DFT results

## Nb4AsN3 in C2
PET-MAD-S 1.6 (machine-learned potential) results
E_f: -0.81 eV per atom

## Hf3NiSi4 (hafnium nickel silicide) in Pm
LDA results
remark: doubtful: it includes the strain energy of another functional's geometry
E_f: -0.62 eV per atom

## Mg8ZnCdO10 (magnesium zinc cadmium oxide) in R-3m
SevenNet-l3i5 (machine-learned potential) results
E_f: -2.38 eV per atom

## WMoC (tungsten molybdenum carbide) in Pna21
GGA-PBE results
E_f: -0.15 eV per atom